Calculated properties

1. CH₃C(O)OOH + Si(OH)₃(CH₂SiH₃) → CH₃COOH + Si(OH)₃(OCH₂SiH₃) (in water), undissociated molecules at 1 mol/L in pure water, no explicit solvent: LC-ωPBE-D3(BJ)/SMD//B3LYP-D4 (remark: checked against only a few measurements) ΔG of reaction (25 °C) -308.1 kJ/mol
2. As substituting for one Rh atom at a depth of 0.2 Å in Al/Rh-terminated RhAl(110), As relaxes off the site: r²SCAN+rVV10 on rescaled rev-vdW-DF2 geometries (remark: the same calculation in rev-vdW-DF2 missed its lab check on pure metals) As-on-Rh defect formation energy E_f (chemical potentials: gas-phase AsH₃ − 3/2 H₂ for As, elemental solid for Rh) 0.79 eV, segregation energy E_seg with respect to the same type of site at a depth of 4.3 Å (negative if this site is favoured) -2.84 eV
3. Al(N(CH₃)₂)2Br* → Al(N(CH₃)₂)Br* + N(CH₃)₂* on the Al-terminated Al₃Ti(110) surface: rev-vdW-DF2 Al-N bond length in the transition state (breaking bond) 2.85 angstrom, magnitude of the TS imaginary frequency with the slab atoms held fixed 159 cm-1, Bader charge on the adsorbate in the transition state (net) -1.41 e, zero-point vibrational energy correction to the forward reaction barrier -0.04 eV
4. cubic indium phosphide (space group F4̄3m), substitutional O on the P site, with the pure elements as reservoirs: r²SCAN+rVV10 with HSE06 band edges (remark: not checked against measurements) formation energy ΔEf with the Fermi level at the center of the bandgap -0.84 eV, thermodynamically stable charge state at EF = E_VBM + Eg/2 1 e